monoclinic zirconia [P2<sub>1</sub>/c, no. 14], Si<sub>Zr</sub>–F<sub>O</sub> complex, charge 0, spin 1/2, on the O site with 4 Zr at a mean 2.21 Å, about C1 symmetry, nucleus: Zr with 7 O at 2.05 to 2.28 Å, 3.43 Å from the atom with the most spin by DD-PBE0 on HSE06 geometries (remark: this charge is never the stable one) → quadrupole interaction constant eQV_zz/h for zirconium-91 -18.4 MHz, local spin population from Voronoi analysis 0.011 electrons
ordered Hf<sub>0.5</sub>Zr<sub>0.5</sub>O<sub>2</sub> [Pc, no. 7], W<sub>Hf</sub>–F<sub>O</sub> complex, polar orthorhombic phase, Hf and Zr in alternate (001) planes, charge 0, spin 3/2, on the O site with 2 Hf and 1 Zr at a mean 2.11 Å, about C1 symmetry, nucleus: Zr with 7 O at 2.04 to 2.29 Å, 3.42 Å from the atom with the most spin by DFT-HSE06 (remark: not checked against measurements) → quadrupole interaction constant eQV_zz/h for zirconium-91 18.2 MHz, electric field gradient asymmetry parameter 0.87
aluminum nitride, Zr<sub>Al</sub>–Zr<sub>Al</sub> complex, charge -1, spin 1/2, about Cs symmetry, nucleus: Zr with 5 N at 2.10 to 2.79 Å, part of the defect, 2.79 Å from the atom with the most spin by r²SCAN on HSE06 geometries (remark: not checked against measurements) → quadrupole interaction constant eQV_zz/h for zirconium-91 -28.0 MHz
α-quartz SiO2 [P3221], Hf on Si's site next to Zr on Si's site, charge -1, spin 1/2, about C1 symmetry, nucleus: Zr with 4 O at 1.97 to 2.00 Å, part of the defect and with the most spin by DFT-HSE06 (remark: not checked against measurements; a lower, rearranged state exists; the sign means little, as η is near 1) → quadrupole interaction constant eQV_zz/h for zirconium-91 56.4 MHz, electric field gradient asymmetry parameter 0.90
zircon (ZrSiO<sub>4</sub>), P<sub>Si</sub>–P<sub>Si</sub> complex, charge +1, spin 1/2, about Cs symmetry, nucleus: Zr with 8 O at 2.18 to 2.37 Å, with the most spin by DD-PBE0 on HSE06 geometries (remark: not checked against measurements; this charge is never the stable one) → quadrupole interaction constant eQV_zz/h for zirconium-91 -65.6 MHz
hexagonal lanthanum oxide, Zr<sub>La</sub>–N<sub>O</sub> complex, charge +1, spin 1/2, on the O site with 6 La at a mean 2.73 Å, about C1 symmetry, nucleus: Zr with 5 O at 2.05 to 2.22 Å and 1 N at 2.34 Å, part of the defect, 2.34 Å from the atom with the most spin by PBEsol on HSE06 geometries (remark: this charge is never the stable one) → quadrupole interaction constant eQV_zz/h for zirconium-91 -45.6 MHz, local spin population from Voronoi analysis -0.013 electrons
beta-Ga2O3 [C2/m], Ca on Ga's site next to Zr on Ga's site, charge +1, spin 1/2, on the Ga site with 6 O at a mean 2.00 Å and the Ga site with 6 O at a mean 2.00 Å, about C1 symmetry, nucleus: Zr with 6 O at 1.96 to 2.18 Å, part of the defect, 5.15 Å from the atom with the most spin by DD-PBE0 on HSE06 geometries → quadrupole interaction constant eQV_zz/h for zirconium-91 12.2 MHz, local spin population from Voronoi analysis 0.000 electrons
cubic yttrium oxide, point defect Zr<sub>Y</sub>, charge 0, spin 1/2, on the Y site with 6 O at a mean 2.28 Å, about C3 symmetry, nucleus: Zr with 6 O at 2.17 to 2.25 Å, part of the defect and with the most spin by DD-PBE0 on HSE06 geometries (remark: not checked against measurements) → quadrupole interaction constant eQV_zz/h for zirconium-91 -28.7 MHz
monoclinic hafnium oxide, V<sub>O</sub>–Zr<sub>Hf</sub> complex, charge -1, spin 1/2, on the O site with 4 Hf at a mean 2.20 Å, about C1 symmetry, nucleus: Zr with 6 O at 2.12 to 2.28 Å, part of the defect and with the most spin by DFT-HSE06 (remark: not checked against measurements) → quadrupole interaction constant eQV_zz/h for zirconium-91 -25.0 MHz, electric field gradient asymmetry parameter 0.42
sapphire (alumina), H<sub>i</sub>–Zr<sub>Al</sub> complex, charge -1, spin 1/2, about C1 symmetry, nucleus: Zr with 1 H at 1.77 Å and 6 O at 2.07 to 2.22 Å, part of the defect and with the most spin by DD-PBE0 on HSE06 geometries (remark: not checked against measurements) → quadrupole interaction constant eQV_zz/h for zirconium-91 -48.0 MHz
magnesium oxide, point defect Zr<sub>Mg</sub>, charge 0, spin 1, about D4h symmetry, nucleus: Zr with 6 O at 2.21 to 2.28 Å, part of the defect and with the most spin by r²SCAN on HSE06 geometries (remark: not checked against measurements) → quadrupole interaction constant eQV_zz/h for zirconium-91 19.3 MHz